Within DFT (r2SCAN), Ta4CoSi (space group No. 124) is found to have an electronic DOS in a window of about ±0.4 eV centered on the Fermi energy of 0.695 states/eV per atom. Within r2SCAN+D3(BJ), a fluorine substitutional on oxygen in OsOCl2 (space group No. 71) (1 in 9) (remark: doubtful) is found to have an electronic DOS in a window of about ±0.4 eV centered on the Fermi energy of 0.252 states/eV per atom. Within hybrid DFT (HSE06), La3Au3Zn8 (space group P-1) is found to have an electronic DOS in a window of about ±0.4 eV centered on the Fermi energy of 0.417 states/eV per atom. Within HISS, a neutral calcium antisite on the strontium site in ordered Sr0.5Ca0.5IrSi (space group No. 99) (24-atom cell) is found to have an electronic DOS in a window of about ±0.4 eV centered on the Fermi energy of 0.374 states/eV per atom. Within DFT (LDA), Ir4PtCu (space group No. 38) is found to have an electronic DOS in a window of about ±0.4 eV centered on the Fermi energy of 1.247 states/eV per atom. A silver substitutional on ruthenium (site 5 of 5) in Ru5Co (space group No. 164) (10% Ag) was studied in hybrid DFT (HSE06), where its electronic DOS in a window of about ±0.4 eV centered on the Fermi energy equals 0.580 states/eV per atom and its largest atomic spin magnetic moment equals 2.232 μ_B. Within hybrid DFT (HSE06), a neutral Zr vacancy in ZrAu6Ag (space group C2/m) (32-atom cell) is found to have an electronic DOS in a window of about ±0.4 eV centered on the Fermi energy of 0.330 states/eV per atom. As substituting for N (next to 4 Ta) in ZrTa2N4 (space group Cmcm) (12.5% As) was studied in r2SCAN+D3(BJ), where its electronic DOS in a window of about ±0.4 eV centered on the Fermi energy equals 0.157 states/eV per atom. Within SCAN, ordered Mg0.5Zn0.5Ni2 (space group No. 216) is found to have an electronic DOS in a window of about ±0.4 eV centered on the Fermi energy of 0.908 states/eV per atom. Ba6Bi3O2 (space group No. 139) was studied in vdW-DF-C09, where its electronic DOS in a window of about ±0.4 eV centered on the Fermi energy equals 0.658 states/eV per atom. Within hybrid DFT (HSE06), Cu8Sn3 (space group No. 12) is found to have an electronic DOS in a window of about ±0.4 eV centered on the Fermi energy of 0.244 states/eV per atom. Ag7Al (space group P4/mmm) was studied in r2SCAN+rVV10 (remark: doubtful), where its electronic DOS in a window of about ±0.4 eV centered on the Fermi energy equals 0.287 states/eV per atom. Within DFT (LDA), a palladium substitutional on platinum (site 2 of 3) in Ti4CoPt3Si4 (space group No. 6) (1 in 6) is found to have an electronic DOS in a window of about ±0.4 eV centered on the Fermi energy of 0.601 states/eV per atom. Cu substituting for Si in Ir2Si (space group Pnma) (12.5% Cu) was studied in r2SCAN+SOC, where its electronic DOS in a window of about ±0.4 eV centered on the Fermi energy equals 0.511 states/eV per atom. ZrIrGa5 (space group No. 123) was studied in DFT (LDA), where its electronic DOS in a window of about ±0.4 eV centered on the Fermi energy equals 0.368 states/eV per atom. Ca2Cu4ZnGe3 (space group P-4m2) was studied in DFT (r2SCAN), where its electronic DOS in a window of about ±0.4 eV centered on the Fermi energy equals 0.373 states/eV per atom.